L11 PtCu in R-3m, -1.6% biaxial strain in the (10-10) plane / OFR2 / N(E) within ~0.2 eV of E$_{F}$ 0.443 states/eV per atom / average v$_{F}$ 7.100 10⁵ m/s / total energy per atom referenced to zero strain 7.632 meV atom⁻¹ / half-trace of the in-plane stress tensor (compression negative) -6.234 GPa
VPd$_{3}$ in Pm$\bar{3}$m, uniaxial strain ∥ [001]: +4.5%, transverse dimensions constant / r2SCAN+SOC (remark: doubtful: the cells may be in different spin or electronic states, so their differences needn't come from the stated change) / N(E) within ~0.2 eV of E$_{F}$ 1.114 states/eV per atom / maximum spin magnetic moment on a single atom 1.752 μB
Hf$_{3}$SiC in Cmcm, -0.8% equibiaxial strain in (001) / mTASK / N(E) within ~0.2 eV of E$_{F}$ 0.426 states/eV per atom
V2NbB4 in Immm / r2SCAN / N(E) within ~0.2 eV of E$_{F}$ 0.372 states/eV per atom
MnS$_{2}$ in P$\bar{3}$m1, +2.4% equibiaxial strain in (0001) / LDA / N(E) within ~0.2 eV of E$_{F}$ 0.703 states/eV per atom / average v$_{F}$ 2.833 10⁵ m/s / DOS spin polarization near E$_{F}$ -48.35 % / maximum spin magnetic moment on a single atom 2.402 μB / magnetocrystalline anisotropy per atom (positive favours an easy axis over an easy plane) -0.069 meV atom⁻¹ / MCA energy density (+ easy axis, − easy plane) -0.723 MJ/m³ [experimental value: unstrained MnS2 (Pa-3): ordered moment 5 μB (for Mn, 4.2 K)]
beta-WB in Cmcm, -1.2% biaxial strain in the (001) plane / r2SCAN / N(E) within ~0.2 eV of E$_{F}$ 0.356 states/eV per atom / average v$_{F}$ 7.109 10⁵ m/s / total energy per atom referenced to zero strain 5.900 meV atom⁻¹ / half-trace of the in-plane stress tensor (compression negative) -8.029 GPa
FeSn4 in P4/mcc, +1.5% biaxial strain in the (001) plane / N12 / N(E) within ~0.2 eV of E$_{F}$ 0.460 states/eV per atom
TaPt$_{5}$ in P$\bar{6}$2m / vdW-DF-cx / N(E) within ~0.2 eV of E$_{F}$ 0.702 states/eV per atom
RuAl$_{2}$Mo$_{2}$C$_{5}$ in R3m / LAK / N(E) within ~0.2 eV of E$_{F}$ 0.623 states/eV per atom
V$_{4}$Nb$_{4}$Mo in I4/mmm / PBEsol / N(E) within ~0.2 eV of E$_{F}$ 1.383 states/eV per atom
Zr5TaGe4 in P4/m, +2% biaxial strain in the (001) plane / r2SCAN (remark: doubtful: the k-mesh, or the interpolation on it, may be too coarse) / N(E) within ~0.2 eV of E$_{F}$ 0.631 states/eV per atom
Si$_{5}$Ge$_{3}$C$_{2}$ in Cm / SOGGA / N(E) within ~0.2 eV of E$_{F}$ 0.073 states/eV per atom
CrAg$_{5}$ in Cmmm / r2SCAN / N(E) within ~0.2 eV of E$_{F}$ 0.287 states/eV per atom / DOS spin polarization near E$_{F}$ -11.87 % / maximum spin magnetic moment on a single atom 4.038 μB
Au$_{5}$Zn$_{4}$Pb in P4/mmm, at the lattice parameters of Au$_{5}$Zn$_{4}$Ge / r2SCAN / N(E) within ~0.2 eV of E$_{F}$ 0.252 states/eV per atom
MgPt4PdSb in P4/mmm, -0.75% biaxial strain in the (001) plane / SCAN / N(E) within ~0.2 eV of E$_{F}$ 0.364 states/eV per atom
Sr$_{2}$Pt$_{3}$LiSn$_{4}$ in P$\bar{4}$m2, at the lattice parameters of Sr$_{2}$Pt$_{3}$CuSn$_{4}$ / SOGGA (remark: doubtful) / N(E) within ~0.2 eV of E$_{F}$ 0.442 states/eV per atom
Ca$_{2}$Fe$_{2}$N$_{3}$ in C2/m, uniaxial [010] strain of -2.4% / r2SCAN / N(E) within ~0.2 eV of E$_{F}$ 0.641 states/eV per atom / total energy per atom referenced to zero strain 3.156 meV atom⁻¹ / uniaxial stress (+ tensile, − compressive) -3.392 GPa
ZrTaNb in P3m1, -3.6% equibiaxial strain in (0001) / TPSS / N(E) within ~0.2 eV of E$_{F}$ 1.289 states/eV per atom / average v$_{F}$ 3.131 10⁵ m/s / total energy per atom referenced to zero strain 37.36 meV atom⁻¹ / half-trace of the in-plane stress tensor (compression negative) -8.309 GPa
Co$_{3}$GaAl$_{2}$In in C2/m / SCAN+rVV10 / N(E) within ~0.2 eV of E$_{F}$ 0.392 states/eV per atom / DOS spin polarization near E$_{F}$ 25.88 % / maximum spin magnetic moment on a single atom 0.498 μB
RhAlCu$_{2}$ in Pmm2, (001)-plane biaxial strain: -3%, cell clamped out of plane / optPBE-vdW / N(E) within ~0.2 eV of E$_{F}$ 0.405 states/eV per atom / total energy per atom referenced to zero strain 28.25 meV atom⁻¹ / half-trace of the in-plane stress tensor (compression negative) -11.93 GPa
D1a WNi$_{4}$, uniaxial [110] strain of +2.4% / LDA / N(E) within ~0.2 eV of E$_{F}$ 0.899 states/eV per atom
Cu$_{3}$Ag in I4/mmm, at the lattice parameters of Cu$_{3}$In / r2SCAN / N(E) within ~0.2 eV of E$_{F}$ 0.310 states/eV per atom
TlRhSe$_{2}$ in R$\bar{3}$m, at the lattice parameters of KRhSe$_{2}$ / PBEsol / N(E) within ~0.2 eV of E$_{F}$ 0.451 states/eV per atom / average v$_{F}$ 3.700 10⁵ m/s / Hill-averaged shear modulus G$_{H}$ 21.06 GPa / Young's modulus (Voigt–Reuss–Hill average) 56.13 GPa / elastic modulus C$_{11}$ 111.3 GPa / elastic modulus C$_{12}$ 41.15 GPa
Hf$_{6}$FeGa$_{2}$ in P$\bar{6}$2m, at 8 GPa / rMS-RPBEl / N(E) within ~0.2 eV of E$_{F}$ 1.008 states/eV per atom